Calculated properties

| Compound | System | Theory | Remark | Quadrupole coupling C_Q of ¹⁷O [MHz] |
|---|---|---|---|---|
| amorphous InGaZnO4 | O atom (bonded to 2 In and 1 Zn; 3.53 Å from the defect) at an O vacancy (charge +2; the missing O was bonded to 2 In, 1 Ga and 1 Zn; nearest metals Ga at 2.1 Å, In at 2.4 Å, Zn at 2.6 Å, In at 2.8 Å and Zn at 3.2 Å) | LAK on r2SCAN geometries | such values missed their lab check; a learned potential made the glass; includes a lasting rearrangement of the glass | 4.58 |